Simulation summary

InP, Mg_{In}–V_{P} complex, charge +1, spin 1/2, about C3v symmetry, nucleus: P with 4 In at 2.52 to 2.59 Å, 2.52 Å from the atom with the most spin, mean of 3 alike by PBEsol on HSE06 geometries (remark: this charge is never the stable one; the isotropic part lacks core polarization; in a test radical the isotropic part was over 25% off the all-electron value) -> isotropic ³¹P hyperfine coupling constant 10.7 MHz, ³¹P dipolar HFC A_dip (A∥ = A_iso + 2A_dip) 9.47 MHz